With PBE+D3(BJ), we obtain for tetragonal SiS₂(110) (6.0 Å film) (remark: doubtful: it includes the strain energy of another functional's geometry) an E_surf of 0.8 J/m^2.
With SevenNet-0 (machine-learned potential), we obtain for In2AlGaO6 (R3) a transverse wave speed cT in a polycrystalline solid of 3.316 km s⁻¹ and a Debye temperature from elastic constants of 493.7 K.
With vdW-DF-cx, we obtain for L10 NiPt(110) (13.3 Å film) a theoretical band gap of 0.0 eV. When bulk Pt0.5Ni0.5 (alloy, disordered fcc, Fm-3m) is measured, the band gap is 0 eV (a metal, no gap).
Calculations on Sr2Pb2ZrSnTi2O12 (I4mm) with WC (remark: doubtful) yield an electron effective mass m* of 0.72 m_e.
With DFT (PBEsol), we obtain for Ca₂MgPdZn(100) (Imm2, no. 44) (6.5 Å film) a mean NN distance of 2.735 Å, a slab thickness between the outermost nuclei of 4.445 Å and a shortest interatomic distance d_min of 2.521 Å.
Calculations on ordered In₀.₂Ga₀.₈N (R3m, no. 160) with DFT (PBE) yield a lattice parameter a of 3.284 Å and a c of 40.47 Å.
With DFT-LDA, we obtain for ordered Ge₀.₄Si₀.₆(001) (C2/m, no. 12) (5.4 Å film, hydrogen-capped) an E_vac − E_VBM of 5.3 eV.
Calculations on a neutral Ti vacancy in NiTi (P21/m) (under -1.5% of biaxial strain in the (010) plane, 24-atom cell) with DFT (PBE) yield a DOS near EF (about ±0.4 eV) of 0.990 states/eV per atom.